Calculated properties

SrCu, thin film exposing the (11-20) face, approx. thickness 8 Å, Au instead of the outermost Cu
functional: HSEsol
remark: doubtful: this k-mesh is coarse for a metal
work function: 2.92 eV

BaWN3 [P1], O substituting for N (site 5 of 6), 1 in 18
functional: GGA-PBEsol
substitution energy: -2.93 eV